1. orthorhombic In4Ga2As3Sb3 in Amm2, at 6 gigapascals: PBE+D4 volume 21.9 Å³/atom